Calculated properties

crystal & case & theory & remark & result \\
\hline
diamond cubic silicon & gold at a substitutional site paired with a vanadium interstitial defect, charge +1, spin 1/2, about C2v symmetry, nucleus: Si with 4 Si at 2.36 to 2.37 Å, 4.73 Å from the atom with the most spin, mean of 2 alike & HSE & the ground state is unsure; may be spin-contaminated & net unpaired spin inside the atomic Voronoi polyhedron -0.040 electrons; s-orbital spin population in the atom's PAW sphere -0.003 electrons; l = 1 component of the spin population in the atom's PAW sphere -0.010 electrons; N$_{d}$↑ − N$_{d}$↓ in the atom's PAW sphere -0.004 electrons \\
thermal ALD of TiSi on Si-terminated TiSi(210) (axes b < c < a) from Ti(C6H6)2, then SiH3Cl & doses: 10 Pa for 2 s then 100 Pa for 10 s, with 5 s purges & a mean-field microkinetic model on optB88-vdW//rev-vdW-DF2 (worse than guessing on published processes) & this model missed its lab check; the model has no sink for the precursor's carbon, so any that stays limits growth; no growth of TiSi, with solid SiC favoured; that may be false, as this functional puts deposition too far uphill & net areal density of Si atoms added per cycle at 400 °C 0.00 atoms/nm²; net areal density of Ti atoms added per cycle at 400 °C 0.00 atoms/nm² \\
cleavage of the Si–N bond by aqueous H$_{2}$F$_{3}$⁻ in the Si(CH$_{3}$)(OH)$_{2}$-NHSiH$_{3}$ cluster model of SiCN & 3 extra explicit H2O, [etchant] = 1 M, associative alternative to the lowest pathway found & LC-ωPBE-D3(BJ)/SMD//B3LYP-D4 & this method missed its lab check; ωB97M-V's Si-N barriers are far below those from measured etch rates & largest free energy barrier at 25 °C measured from the reactants or any preceding minimum 64.3 kJ mol⁻¹ \\
clean GaAs(001)-c(4×4)α surface & reaction CCl4(g) → CCl3* + Cl* (dissociative adsorption; CCl3 goes to the As atom and Cl to the Ga atom) at the two atoms of one dimer (bare Ga and bare As), central dimer of the block, 1.28 nm² surface cell & r2SCAN+rVV10 & not checked against measurements & energy of adsorption before reaction, with negative values for bound states -0.62 eV; reaction energy relative to the separated reactants -1.90 eV \\
V_O filled by one H in amorphous Ga-Sn-O, Ga:Sn = 1:1 & E$_{F}$ at the CBM, chemical potentials referenced to ½O$_{2}$ and ½H$_{2}$ & HSE06 (relaxed in HSE06) & a learned potential made the glass; not checked against measurements; some of its traps are shallow in r2SCAN, and may ionise in a larger cell; at some sites another trap is over 1 eV lower & σ of the defect formation energy E^f over all sampled sites for q = -1 0.66 eV \\
reaction SiH3N(CH3)2* → N(CH3)2* + SiH3* on Ni/Si-terminated NiSi(111) precovered with 1.9 dmap per nm² & 1.54 nm² cell, dmap: 1-dimethylamino-2-propoxide & rev-vdW-DF2 & the layer has a lower arrangement that the search missed & transition-state N–Si bond length for the bond being broken 1.98 angstrom; imaginary frequency of the transition state (magnitude, rigid slab) 554 cm^-1; q$_{Bader}$(ads) at the TS -0.40 e; ZPE difference between transition state and initial state -0.04 eV \\
In-Ga-Zn oxide (amorphous, 10:1:1 metal atomic ratio) & In atom (bonded to 5 O; 3.17 Å from the defect) at interstitial H (charge -1; as H on metal; nearest metals In at 1.8 Å, Zn at 2.2 Å, In at 2.8 Å, In at 3.2 Å and In at 3.2 Å) & HSE06 on r2SCAN geometries & such values missed their lab check, which had only other elements; a learned potential made the glass; usually not the lowest form at this charge; includes a lasting rearrangement of the glass & ¹¹⁵In C_Q 254 MHz \\
In-Ga-Zn oxide (amorphous, 3:2:1 metal atomic ratio) & O atom (bonded to 4 In; to 3 In without the defect; 3.97 Å from the defect) at interstitial H (charge -1; as H on metal; nearest metals Ga at 1.5 Å, In at 2.3 Å, Ga at 3.4 Å, Ga at 3.7 Å and Zn at 3.8 Å) & r²SCAN & not checked against measurements; a learned potential made the glass; usually not the lowest form at this charge; includes a lasting rearrangement of the glass; without the cell's charged background, about 0.2 eV higher per unit of positive charge; with the core hole its sign may differ & initial-state O 1s core-level shift (CLS) from the mean O binding energy in the defect-free film 0.05 eV; O 1s BE shift (initial state only, same atom, defective minus pristine) 0.09 eV \\
diamond (carbon) & nitrogen at a substitutional site, net magnetization 1 μB (q = 0), 0 μB (q = -1) & HSE & - & configuration coordinate displacement ΔQ for the 0/-1 transition 0.58 amu^½ Å; max. atomic displacement, 0/-1 0.13 angstrom \\
bare Rh(111) & O atom (bonded to C; O-C 1.18 Å; one of 4 alike) of intact adsorbed dicobalt hexacarbonyl tert-butylacetylene, coverage 1.01 per nm² & r2SCAN on r2SCAN+rVV10 geometries & partly dissociated, with a bond stretched by over 18%; at best metastable, as a reacted form is lower & ground-state Bader charge of O -1.15 e; q$_{Bader}$(O) with the core hole (hole charge included) -0.75 e; Bader electrons gained by the adsorbate upon core-hole creation (overestimates the charge transfer) 0.90; highest minus lowest initial-state O 1s core-level shift (CLS) among like atoms 0.19 eV \\
Ir2 cluster on a (0001)-oriented α-Al$_{2}$O$_{3}$ substrate fluorinated to a surface density of 15.3 bridging F/nm² & most stable of the structures adsorbed flat & r2SCAN+rVV10 & - & minimum Ir-Ir interatomic distance in the cluster 2.18 angstrom; minimum distance to surface F atoms 3.28 angstrom; net Bader charge of the cluster 0.05 e; cluster-projected net spin moment, Hirshfeld scheme 4.0 μB; adhesion energy from a single-point free-cluster reference at the supported geometry (positive if bound) 0.29 eV \\
diffusion of the pair of substitutional S and a vacancy on Al sites along the (101)[010] symmetric tilt grain boundary in θ-CuAl2 & - & RPBE & not checked against measurements; a path might leave an antisite behind; a lower structure of the clean boundary exists & energy barrier to migration along [010] 0.98 eV; energy barrier to migration along [$\bar{1}$01] 0.98 eV; lowest-direction migration energy relative to bulk 0.18 eV; migration barrier in the easiest direction minus the bulk's, plus the segregation energy -0.32 eV \\